crystal, symmetry, case, theory, result
ordered CdGeAs0.5P1.5, "C2, monoclinic", -, r²SCAN+rVV10, cell volume per atom 23 A^3/atom
Sc3CuGa2, "P-3m1, trigonal", -, DFT (r2SCAN), cell volume per atom 18 A^3/atom
rock-salt LiCl, Fm-3m, neutral Li vacancy, DFT (r2SCAN), ΔM_tot per vacancy 0.00 Bohr magnetons
CaCu3S3(11-23) surface, "R-3, rhombohedral", -, DFT (r2SCAN), work function Φ 4.8 eV